{"formula": "ordered InSb0.25As0.75", "sg": "P-43m", "case": "aluminum interstitial defect (Al_i)", "xc": "the study of a defect (r²SCAN+rVV10, against HSE06's band edges)", "defect formation energy at mid-gap under the most favorable growth conditions [eV]": 1.67, "interstitial formation energy at mid-gap (elemental reference) [eV]": 1.18}
{"formula": "B2C18O4F12", "sg": "P21/c", "case": "interstitial Co", "xc": "the study of a defect (r²SCAN+rVV10, against HSE06's band edges)", "defect formation energy at mid-gap under the most favorable growth conditions [eV]": 3.76, "interstitial formation energy at mid-gap (elemental reference) [eV]": 1.97}
{"formula": "ordered ZnSn0.5Si0.5N2", "sg": "Pmn21", "case": "gallium replacing silicon (Ga_Si)", "xc": "the study of a defect (r²SCAN, against HSE06's band edges)", "defect formation energy at mid-gap under the most favorable growth conditions [eV]": 1.03}
{"formula": "6H-silicon carbide", "case": "indium replacing silicon (In_Si)", "xc": "the study of a defect (r²SCAN, against HSE06's band edges)", "defect formation energy at mid-gap under the most favorable growth conditions [eV]": 3.48}
{"formula": "ordered CuAlSe1.5S0.5", "sg": "C2", "case": "copper self-interstitial (Cu_i)", "xc": "the study of a defect (r²SCAN, against HSE06's band edges)", "defect formation energy at mid-gap under the most favorable growth conditions [eV]": 1.66, "interstitial formation energy at mid-gap (elemental reference) [eV]": 1.66}
{"formula": "AlZnPS", "sg": "R3m", "case": "magnesium replacing aluminum (Mg_Al)", "xc": "the study of a defect (r²SCAN, against HSE06's band edges, with one trapped carrier's self-interaction removed)", "defect formation energy at mid-gap under the most favorable growth conditions [eV]": 1.08}
{"formula": "ordered InSb0.5As0.5", "sg": "P-4m2", "case": "potassium interstitial defect (K_i)", "xc": "the study of a defect (r²SCAN+rVV10, against HSE06's band edges)", "defect formation energy at mid-gap under the most favorable growth conditions [eV]": 1.17, "interstitial formation energy at mid-gap (elemental reference) [eV]": 0.07}
{"formula": "cubic pyrochlore scandium pyrogermanate", "case": "arsenic interstitial defect (As_i)", "xc": "the study of a defect (r²SCAN, against HSE06's band edges)", "defect formation energy at mid-gap under the most favorable growth conditions [eV]": 6.71, "interstitial formation energy at mid-gap (elemental reference) [eV]": 6.71}